Computed values

1. ordered Hf0.5Zr0.5O2 (space group Pmmn, no. 59), (001) biaxial strain, ε = +2.4%: GGA-PBE (remark: doubtful) orientationally averaged effective hole mass (harmonic average) 1.408 mₑ
2. SnGeSiO6 (space group P2, no. 3): GGA-PBE (remark: doubtful) orientationally averaged effective hole mass (harmonic average) 2.750 mₑ
3. Sr2ZrGeO6 (space group C2/m, no. 12): GGA-PBE (remark: doubtful) orientationally averaged effective hole mass (harmonic average) 1.651 mₑ
4. Ge2BiScS5 (space group P3m1, no. 156): LDA orientationally averaged effective hole mass (harmonic average) 1.477 mₑ
5. SnSi5C6 (space group P3m1, no. 156), uniaxial [11-20] strain of -1.5%: GFN1-xTB (tight binding) orientationally averaged effective hole mass (harmonic average) 1.167 mₑ, strain energy per atom 2.898 meV atom⁻¹, stress along the uniaxial loading direction (positive for tension) -5.373 GPa
6. GaAlBN3 (space group P3m1, no. 156), P = 3 GPa: GGA-PBEsol orientationally averaged effective hole mass (harmonic average) 0.652 mₑ
7. Y2PbTiO6 (space group R32, no. 155): r²SCAN orientationally averaged effective hole mass (harmonic average) 4.275 mₑ
8. rhombohedral perovskite potassium metaniobate, (0001) biaxial strain, ε = +1%: GGA-PBEsol (remark: doubtful) orientationally averaged effective hole mass (harmonic average) 1.570 mₑ